Calculated properties

Q: What does optB88-vdW//rev-vdW-DF2 give for RuO2* → RuO* + O* on Ru(0001) already carrying 3.9 × 10¹⁴ CO/cm² (surface cell area 1.02 nm²) (remark: the same calculation in rev-vdW-DF2 missed its lab check on clean surfaces' barriers; the clean surface was searched harder than the layer)?
A: The energy of the transition state less that on the clean surface, both relative to the gas is 0.50 eV.